DFT results

hexagonal GaN, F at an interstitial site next to Be incorporated on the Ga sublattice, charge -1, spin 1/2, about Cs symmetry, nucleus: Ga with 4 N at 1.92 to 1.96 Å, 1.92 Å from the atom with the most spin, mean of 2 alike | DD-PBE0 on HSE06 geometries | quadrupole coupling eQVzz/h of ⁶⁹Ga: 20.1 MHz | net spin on the atom (in its Voronoi cell): -0.004 electrons
beta-Ga₂O₃ (C2/m, monoclinic), Mg incorporated on the Ga sublattice next to C incorporated on the O sublattice, charge +2, spin 1/2, on the O site with 3 Ga at a mean 1.91 Å and the Ga site with 6 O at a mean 2.00 Å, about C1 symmetry, nucleus: Ga with 4 O at 1.79 to 1.95 Å, 2.59 Å from the atom with the most spin | r2SCAN on HSE06 geometries | quadrupole coupling eQVzz/h of ⁶⁹Ga: 38.0 MHz | net spin on the atom (in its Voronoi cell): 0.018 electrons